DFT results

| Compound | Case | Functional | Remark | net per-cycle Ru growth at 300 °C [atoms/nm²] |
|---|---|---|---|---|
| thermal ALD of Ru on Ru(0001) from RuOF4, then Al(CH3)3 | doses: 10 Pa for 2 s then 100 Pa for 10 s, with 5 s purges | a mean-field microkinetic model on RPBE//rev-vdW-DF2 (worse than guessing on published processes) | this model missed its lab check; no growth of Ru, with solid C favoured; that may be false, as this functional puts deposition too far uphill | 0.011 |